{"formula": "aluminum nitride", "case": "complex of a Mg-on-Al substitution and an Y-on-Al substitution, charge +1, spin 1, about C1 symmetry, nucleus: Al with 4 N at 1.85 to 1.91 Å, 1.91 Å from the atom with the most spin", "xc": "DFT-HSE06", "²⁷Al CQ [MHz]": 6.98, "quadrupolar asymmetry parameter ηQ": 0.79, "spin density integrated over the atom's Voronoi cell [electrons]": -0.003, "s contribution to the site's PAW-sphere spin magnetisation [electrons]": -0.003, "site-projected net spin of p character (PAW sphere) [electrons]": -0.004, "atomic d spin population ρd (PAW sphere) [electrons]": 0.004}
{"formula": "corundum (alumina)", "case": "Ni in an interstitial position, charge +3, spin 1/2, about Ci symmetry, nucleus: Al with 6 O at 1.80 to 1.98 Å and 1 Ni at 2.28 Å, 2.28 Å from the atom with the most spin, mean of 2 alike", "xc": "DD-PBE0 on HSE06 geometries", "²⁷Al CQ [MHz]": -1.03, "spin density integrated over the atom's Voronoi cell [electrons]": -0.002}